{"formula": "aminated m-HfO2(001) with 3.8 bridging NH2/nm² and 3.8 bridging OH/nm²", "case": "intact adsorbed N2H4, surface coverage 0.95 nm⁻²", "xc": "r²SCAN on r²SCAN+rVV10 geometries", "remark": "the surface is metastable, as it has a lower form", "shift of the vacuum level by the adsorbate (relative to the adsorbate-free surface) [eV]": -0.59}